Computed values

- Au_Se defect in a free-standing 2H-WSe2 monolayer: rev-vdW-DF2 favoured charge state q for E_F in the middle of the gap 0.00 e
- Hf on W's site in free-standing monolayer 2H-WS2: dielectric-dependent range-separated hybrid r²SCAN favoured charge state q for E_F in the middle of the gap -1 e, most positive stable charge state 1 e, lowest stable charge state -2 e
- adsorbed oxygen atom on freestanding single-layer MoS2 (2H phase) under a biaxial tensile strain of 2%: dielectric-dependent range-separated hybrid r²SCAN favoured charge state q for E_F in the middle of the gap 0.00 e, only stable charge state 0.00 e